{"compound": "tetragonal ZrSiO4", "space_group": "I41/amd", "system": "interstitial Cl (Cl_i)", "method": "DFT (r2SCAN)", "remark": "the spin is unsure; a lower state may be missing", "local magnetic moment on the Cl atom in charge state -2, within its PAW sphere [μ_B]": -0.04}